Calculated properties

* MgGa2SiN4 (110) surface (Pmn21, no. 31): r2SCAN+rVV10 specific surface energy 2.00 J/m2
* Na2Au2Sn (C2/c), (110) surface: r²SCAN specific surface energy 0.47 J/m2
* Lu2Mo4O15 (010) surface (P21/c, no. 14): r²SCAN specific surface energy 0.55 J/m2
* Sr3GeO (Pnma), (001) surface: r²SCAN (remark: perhaps lowered by a distortion) specific surface energy 0.64 J/m2
* CCl2F2 (311) surface (Fdd2, no. 43): r2SCAN+rVV10 specific surface energy 0.10 J/m2
* Sc3AlO6 (Cmc21), (110) surface: r²SCAN specific surface energy 1.00 J/m2
* BaCu2S2 (I41/amd), (001) surface: r²SCAN specific surface energy 0.37 J/m2
* ordered FeGa0.25Al0.75 (001) surface (Pmmm, no. 47): r²SCAN specific surface energy 1.71 J/m2
* CdGaSbTe (R3m), (10-14) surface: r²SCAN specific surface energy 0.51 J/m2
* In4SbS8 (001) surface (Cm, no. 8): r2SCAN+rVV10 specific surface energy 0.23 J/m2
* MnFeAs (P-62m), (10-11) surface: r²SCAN specific surface energy 0.95 J/m2
* zinc blende Ge0.5Si0.5 (111) surface: r²SCAN (remark: may be polar) specific surface energy 1.59 J/m2
* HoNiIn5 (P4/mmm), (001) surface, no spin: r2SCAN+rVV10 specific surface energy 1.08 J/m2
* ZnGaAsS (01-18) surface (R3m, no. 160): r2SCAN+rVV10 specific surface energy 0.75 J/m2
* Mg3MnNi8 (11-23) surface (R3m, no. 160): r²SCAN specific surface energy 1.95 J/m2
* Sc2V3O8 (11-1) surface (C2/m, no. 12): r²SCAN specific surface energy 1.05 J/m2
* SrNi4O8 (0001) surface (R-3m, no. 166): r2SCAN+U specific surface energy 0.82 J/m2
* GdZnAl (10-12) surface (P63/mmc, no. 194): r²SCAN specific surface energy 1.16 J/m2
* ZrSi2O6 (C2/c), (010) surface: r²SCAN (remark: perhaps lowered by a distortion) specific surface energy 1.49 J/m2
* ThCo2B2 (105) surface (I4/mmm, no. 139), nonmagnetic calculation: r²SCAN specific surface energy 2.21 J/m2
* BaNb2O6 (201) surface (Pmma, no. 51): r²SCAN (remark: may be polar) specific surface energy 0.91 J/m2
* double perovskite Sr2CaReO6 (011) surface: r²SCAN (remark: perhaps lowered by a distortion) specific surface energy 1.14 J/m2
* InS (110) surface (I4/mmm, no. 139): r²SCAN specific surface energy 0.29 J/m2
* Sc4C3 (332) surface (I-43d, no. 220): r²SCAN (remark: may be polar) specific surface energy 2.10 J/m2